DFT results

[LDA] rhombohedral WCsBr6 (space group R-3m, No. 166), +4.5% isotropic strain within the (0001) plane: lowest optical phonon frequency at Γ (imaginary shown as negative) = -29.49 cm-1
[r²SCAN] rhombohedral IrCsTe2 (space group R-3m, No. 166), +2.25% uniaxial deformation along [0001], cell otherwise fixed: lowest optical phonon frequency at Γ (imaginary shown as negative) = 45.27 cm-1, one-third of the trace of the high-frequency dielectric tensor = 10.75, long-wavelength refractive index n∞ averaged over polarisation directions = 3.279
[r²SCAN] trigonal InAg2LaO4 (space group P-3m1, No. 164): lowest optical phonon frequency at Γ (imaginary shown as negative) = 23.32 cm-1
[HSE] tetragonal Zn2Cu2La (space group I4/mmm, No. 139), +3% biaxial strain parallel to (110), zero out-of-plane strain: lowest optical phonon frequency at Γ (imaginary shown as negative) = 88.56 cm-1